With r²SCAN+rVV10, we obtain for P_S defect in a free-standing 2H-MoS$_2$ monolayer a q at E$_F$ = E$_{VBM}$ + E$_g$/2 of -1 e.
With r²SCAN+rVV10, we obtain for vanadium on W's site in free-standing monolayer WSSe (Janus 2H) a q at E$_F$ = E$_{VBM}$ + E$_g$/2 of -1 e.
With HSE06, we obtain for a single O adatom on 4% biaxially tensile-strained freestanding monolayer 2H-WS$_2$ a q at E$_F$ = E$_{VBM}$ + E$_g$/2 of 0.00 e and an only stable charge state of 0.00 e.
With r²SCAN+rVV10, we obtain for nickel adatom on free-standing single-layer 1T-PtSe$_2$ a q at E$_F$ = E$_{VBM}$ + E$_g$/2 of 0.00 e.
Calculations on Fe on Se's site in free-standing monolayer 2H-WSe2 with rev-vdW-DF2 yield a q at E$_F$ = E$_{VBM}$ + E$_g$/2 of 0.00 e.
Calculations on Nb on Mo's site beside a vacancy of Se in free-standing monolayer 2H-MoSe2 with r²SCAN+rVV10 yield a q at E$_F$ = E$_{VBM}$ + E$_g$/2 of -1 e.
With HSE06, we obtain for a single Sb atom adsorbed on free-standing pentagonal PdSe$_2$ monolayer a q at E$_F$ = E$_{VBM}$ + E$_g$/2 of 0.00 e, a stable charge state, max. of 1 e and a lowest accessible stable charge state q of -1 e.
With rev-vdW-DF2, we obtain for F_S in free-standing monolayer 1T-PtS$_2$ a q at E$_F$ = E$_{VBM}$ + E$_g$/2 of 0.00 e.
With dielectric-dependent range-separated hybrid r²SCAN, we obtain for a vacancy of S beside a vacancy of S across the layer in free-standing monolayer GeS (puckered) a q at E$_F$ = E$_{VBM}$ + E$_g$/2 of 0.00 e, a stable charge state, max. of 1 e and a lowest accessible stable charge state q of -2 e.
With rev-vdW-DF2, we obtain for F_S in free-standing monolayer 1T-ZrS$_2$ a q at E$_F$ = E$_{VBM}$ + E$_g$/2 of 1 e.
Calculations on Hf_Ti in free-standing monolayer TiS$_3$ with HSE06 yield a q at E$_F$ = E$_{VBM}$ + E$_g$/2 of 0.00 e and an only stable charge state of 0.00 e.
With r²SCAN+rVV10, we obtain for CH on P's site in free-standing monolayer phosphorene a q at E$_F$ = E$_{VBM}$ + E$_g$/2 of 0.00 e.
Calculations on O-for-S substitution in a suspended 2H Janus MoSSe monolayer with r²SCAN+rVV10 yield a q at E$_F$ = E$_{VBM}$ + E$_g$/2 of 0.00 e.
With HSE06, we obtain for substrate-free 1L h-BN with one adsorbed O atom a q at E$_F$ = E$_{VBM}$ + E$_g$/2 of 0.00 e, a stable charge state, max. of 0.00 e and a lowest accessible stable charge state q of -1 e.
Calculations on O_ad on free-standing ML InSe with dielectric-dependent range-separated hybrid r²SCAN yield a q at E$_F$ = E$_{VBM}$ + E$_g$/2 of 0.00 e and an only stable charge state of 0.00 e.
With dielectric-dependent range-separated hybrid r²SCAN, we obtain for Ge on S's site in free-standing monolayer 1T-SnS2 (remark: a further charge may be stable) a q at E$_F$ = E$_{VBM}$ + E$_g$/2 of 0.00 e, a stable charge state, max. of 2 e and a lowest accessible stable charge state q of -2 e.